Simulation summary

TaS2 (tantalum disulphide) [R-3m, #166] was studied in vdW-DF2 (remark: doubtful: it includes the strain energy of another functional's geometry), where its heat of formation equals -1.14 eV per atom. Experimentally, TaS2 (hexagonal) has a formation enthalpy of -354 kJ/mol (298 K).

The (010) surface of Sn2SiGe3 [Cm] (8.5 Å film, hydrogen-capped) was studied in r²SCAN, where its ionization potential equals 4.77 eV.

Within GGA-PBEsol, TaSi2 (tantalum disilicide) [I4/mmm, #139] (remark: doubtful: it includes the strain energy of another functional's geometry) is found to have a heat of formation of -0.50 eV per atom. Measurements on TaSi2 (hexagonal, P6222) find a formation enthalpy of -119.3 kJ/mol.

ZrSi2 (zirconium disilicide) [P21/m, #11] was studied in GGA-PBE, where its calculated energy gap equals 0.00 eV. Measurements on ZrSi2 (Cmcm) find a band gap of 0 eV (metallic, no gap).

Within GGA-PBEsol, Co3NiSi8 [P-1, #2] is found to have a cell length a of 3.765 Å, a lattice constant b of 6.515 Å and a cell length c of 6.516 Å.

Ti3V2Si3 [P63/mcm, #193] was studied in GGA-PBEsol, where its mean density of states in a window of roughly ±0.4 eV centred on E_F equals 0.681 states/eV per atom.

Within revPBE, a (100)-oriented surface of Ga2AlAsSb2 [Imm2, #44] (8.5 Å slab) is found to have an ionization potential of 4.52 eV.

Within LDA, a substitutional bismuth impurity at the tellurium site in CdI2-type titanium(IV) telluride (5.56% Bi doping, -1.6% biaxial strain in the (0001) plane) is found to have a mean density of states in a window of roughly ±0.4 eV centred on E_F of 0.515 states/eV per atom.

PbSbAsO6 [P312, #149] was studied in HSE (remark: doubtful: it includes the strain energy of another functional's geometry), where its mixing enthalpy with respect to P-31m PbSb2O6 and P-31m PbAs2O6 equals 14.36 meV/atom.

GeSn3Si2N8 [Pm, #6] was studied in PET-OMAD-S (machine-learned potential), where its bulk modulus K equals 145 GPa.

Within r²SCAN, Pt6ZnAl [P4/mmm, #123] is found to have a mean density of states in a window of roughly ±0.4 eV centred on E_F of 0.647 states/eV per atom.

Within PBEsol+D3(BJ), a sheet of SnO2 is found to have an ionization potential of 8.32 eV.